Simulation summary

According to PBEsol, hexagonal RuNi5Cu2 (No. 187) has a density of states N(E) averaged over approximately EF ± 0.2 eV of 1.618 states/eV per atom, a spin polarization ratio near the Fermi energy of -64.28 % and a maximum site-projected spin moment of 0.731 μ_B.

According to r²SCAN, orthorhombic TiTa2C (No. 65) (in the unit cell of ZrTa2C) has a density of states N(E) averaged over approximately EF ± 0.2 eV of 0.657 states/eV per atom and a Fermi-surface average of vF of 3.306 10⁵ m/s.

According to MS-B86bl, trigonal Pr2O2Se (No. 164) has a density of states N(E) averaged over approximately EF ± 0.2 eV of 1.668 states/eV per atom, a spin polarization ratio near the Fermi energy of 100 % and a maximum site-projected spin moment of 1.893 μ_B.

According to PBEsol, tetragonal InS (No. 139) has a density of states N(E) averaged over approximately EF ± 0.2 eV of 0.058 states/eV per atom.

According to optB88-vdW, monoclinic TiMoSe4 (No. 8) has a density of states N(E) averaged over approximately EF ± 0.2 eV of 0.605 states/eV per atom.

According to PBEsol, tetragonal TaRhAl5 (No. 123) (in the unit cell of ZrRhAl5) has a density of states N(E) averaged over approximately EF ± 0.2 eV of 0.488 states/eV per atom, a shear modulus (VRH average) of 58.45 GPa, an E_VRH of 149.4 GPa, an elastic stiffness constant C11 of 195.0 GPa, an elastic stiffness constant C12 of 59.44 GPa and an elastic stiffness constant C13 of 77.30 GPa.

At the r²SCAN level, LuNiAl2 (Cmcm) shows a density of states N(E) averaged over approximately EF ± 0.2 eV of 0.385 states/eV per atom.

At the optB88-vdW level, TaWS2Se2 (R3m) shows a density of states N(E) averaged over approximately EF ± 0.2 eV of 0.447 states/eV per atom.

According to WC, hexagonal YPd2Tl3 (No. 191) has a density of states N(E) averaged over approximately EF ± 0.2 eV of 0.481 states/eV per atom.

According to WC, tetragonal TaNbPd (No. 129) has a density of states N(E) averaged over approximately EF ± 0.2 eV of 0.779 states/eV per atom.

At the PBEsol level, Ti5Al2C3 MAX phase (biaxially strained by -2% in the (11-20) plane) shows a density of states N(E) averaged over approximately EF ± 0.2 eV of 0.328 states/eV per atom, an E_strain of 12.05 meV/atom and an avg. in-plane stress (+ = tension) of -7.723 GPa.

According to HSE06, Hf5ZrZn2O2 (Amm2) (at 8 GPa) has a density of states N(E) averaged over approximately EF ± 0.2 eV of 0.384 states/eV per atom.

At the r²SCAN level, hexagonal TaCoSn (No. 189) (remark: doubtful: the average over energy may be far from the value at the Fermi level itself, and can even change the other way) shows a density of states N(E) averaged over approximately EF ± 0.2 eV of 0.599 states/eV per atom.

At the PBEsol level, tetragonal Ca2AgPd3Al4 (No. 115) (in the unit cell of Sr2AgPd3Al4) shows a density of states N(E) averaged over approximately EF ± 0.2 eV of 0.545 states/eV per atom.

At the r²SCAN level, tetragonal TiPt2Al5 (No. 139) shows a density of states N(E) averaged over approximately EF ± 0.2 eV of 0.286 states/eV per atom.

At the PBEsol+SOC level, tetragonal MoCo5Si4 (No. 123) (in the unit cell of MoRu5Si4) shows a density of states N(E) averaged over approximately EF ± 0.2 eV of 0.589 states/eV per atom, a maximum site-projected spin moment of 0.798 μ_B and a largest orbital moment magnitude on any atom of 0.027 μ_B.